r²SCAN+SOC run on CuAg3(100) surface (space group P4/nmm), 4.3 Å film finished: density of states N(E) averaged over approximately EF ± 0.2 eV = 0.267 states/eV per atom